Simulation summary

Compound & Symmetry & Case & Functional & Cell volume per atom [Å³ per atom] \\
\hline
AlScLa$_{2}$O$_{6}$ & I4/m & +0.5% biaxial strain in the (100) plane & PBEsol & 11.9 \\
Co$_{3}$Fe$_{2}$ & I4/mmm & - & PBE & 11.2 \\